compound, symmetry, theory, remark, formation energy [eV/atom], experiment
TaV₂N₃, P31m, DFT-PBEsol, -, -0.91, -
HgF2, Fm-3m, DFT-PBEsol, -, -1.41, "formation enthalpy = -405 kJ/mol, or -1.4 eV/atom (298 K)"
B₃AlP₃Sb, Cm, DFT (LDA), doubtful: it includes the strain energy of another functional's geometry, -0.13, -
CdPSeTe₂, C2/m, PBEsol+D3(BJ), -, -0.08, -